Simulation summary

We ran PET-MAD-S 1.6 (machine-learned potential) on the (11-20) surface of GaBNSb (P3m1) (6.9 Å film) and found that its γ_surf is 0.18 J/m2.